DFT results

1. Si(110) at 1 ML H coverage (one H on every top-layer Si), reaction Si-H* + BCl3 → Si-Cl* + BHCl2, 1.25 nm² cell, gas at 10 Pa: transition-state theory on HSE06-D3(BJ)//r2SCAN+rVV10 (remark: r2SCAN+rVV10 missed its lab check on sticking probabilities) log10 of the net rate per site in s⁻¹, ignoring competing reactions (150 °C) -8.1, log10 of the net rate per site in s⁻¹, ignoring competing reactions (250 °C) -6.5, log10 of the net rate per site in s⁻¹, ignoring competing reactions (350 °C) -5.4, log10 of the net rate per site in s⁻¹, ignoring competing reactions (450 °C) -4.6
2. clean TiN (100) facet, reaction Ru(EtCp)2 → C14H17Ru* + H* (by C-H scission, on the surface's metal atoms; Ru(EtCp)2 = bis(ethylcyclopentadienyl)ruthenium) at a full inhibitor layer of acetic acid (bound by AcOH → C2H3O2* + ½ H2; 5.6 per nm²), 1.78 nm² cell, gas at 10 Pa: transition-state theory on optB88-vdW//r2SCAN+rVV10 (remark: not checked against measurements; from a constrained structure, not a true saddle; the final products' energy is unknown; with estimated vibrations) log10 of the net rate per site in s⁻¹, ignoring competing reactions (150 °C) -29.2, log10 of the net rate per site in s⁻¹, ignoring competing reactions (250 °C) -23.8, log10 of the net rate per site in s⁻¹, ignoring competing reactions (350 °C) -20.1
3. model SiOCH: methylated a-SiO2, 2.8 Si-CH3 nm⁻², 1.4 OH nm⁻², reaction O-H* + Ru(tmm)(CO)3 → O-Ru(CO)3(tmm·H)* (Ru(tmm)(CO)3 = tricarbonyl(trimethylenemethane)ruthenium) at a full inhibitor layer of butyltrihydroxysilane (bound by Si(nBu)(OH)3 → SiC4H11O3* + H*; 2.8 per nm²), less one molecule per cell,, 1.45 nm² cell, gas at 10 Pa: transition-state theory on r2SCAN+rVV10 (remark: not checked against measurements; a higher saddle may lie on the way; a surface atom is drawn up, over an unknown barrier; an unconfirmed saddle; one patch of a glass that a learned potential made; the product can fall back, so it assumes a further step that takes 1 s; the slab may have a lower form; with estimated vibrations) log10 of the net rate per site in s⁻¹, ignoring competing reactions (150 °C) -12.9, log10 of the net rate per site in s⁻¹, ignoring competing reactions (250 °C) -12.3, log10 of the net rate per site in s⁻¹, ignoring competing reactions (350 °C) -12.5
4. clean (110) facet of Mo, reaction BuPO3H2 → PC4H11O2* + O* (BuPO3H2 = butylphosphonic acid), 1.12 nm² cell, gas at 10 Pa: transition-state theory on rev-vdW-DF2//r2SCAN+rVV10 (remark: this method missed its lab check on sticking probabilities; with estimated vibrations) log10 of the net rate per site in s⁻¹, ignoring competing reactions (150 °C) 4.2, log10 of the net rate per site in s⁻¹, ignoring competing reactions (250 °C) 4.3, log10 of the net rate per site in s⁻¹, ignoring competing reactions (350 °C) 4.3, log10 of the net rate per site in s⁻¹, ignoring competing reactions (450 °C) 4.2